With DFT-r2SCAN, we obtain for cleavage along the (11-20) plane of Ti2AlC (No. 194) (nanolaminated MAX phase) (remark: this method missed its lab check; may depend on the slab's thickness; r2SCAN probably overstates the clean faces' magnetism; leaves out plastic flow and lattice trapping) a minimum Griffith mode-I fracture toughness over crack-front directions of 1.23 MPa m^0.5 and a maximum Griffith mode-I fracture toughness over crack-front directions of 1.25 MPa m^0.5.